MACE-MPA-0 (machine-learned potential) predicts that Ti₂NiSi₂ (titanium nickel silicide) (P4/mbm, no. 127) has a B0 of 167 GPa. rev-vdW-DF2 gives lead substituting for aluminum (site 3 of 4) in Al₄Hf₂ZrC₆ (aluminum hafnium zirconium carbide) (R3m, no. 160) (1 of 16 replaced) (remark: doubtful: it includes the strain energy of another functional's geometry) an energy of substitution of 4.25 eV. LAK gives Rb₂MgCrH₆ (rubidium magnesium chromium hydride) (P-3m1, no. 164) a total magnetic moment per atom of 0.20 Bohr magnetons per atom. DFT-LDA gives titanium substituting for aluminum (site 1 of 3) in ordered Ga₀.₂₅Al₀.₇₅Sb (Cc, no. 9) (1 of 12 replaced) a net magnetic moment of the simulation cell (spin only) of 1.002 μB and a maximum spin magnetic moment on a single atom of 0.814 μB. r²SCAN-L predicts that magnesium substituting for manganese in theta-manganese mononitride (I4/mmm, no. 139) (1 of 16 replaced) (remark: doubtful: it includes the strain energy of another functional's geometry) has an energy of substitution of -1.29 eV. HSE06 hybrid DFT predicts that silicon substituting for phosphorus in a sheet of MgPSe₃ (12.5% Si substitution) has an electron affinity of 6.45 eV. MACE-MPA-0 (machine-learned potential) predicts that a (100)-oriented surface of intermetallic IrRh₂Co₄ (C2/m, no. 12) (4.2 Å thick layer) has a surface formation energy of 2.12 J m-2. r2SCAN meta-GGA gives magnesium substituting for gallium (site 1 of 4) in ordered GaP₀.₂₅Sb₀.₇₅ (R3m, no. 160) (1 of 16 replaced) a DOS within ~0.4 eV of EF of 0.127 states/eV per atom.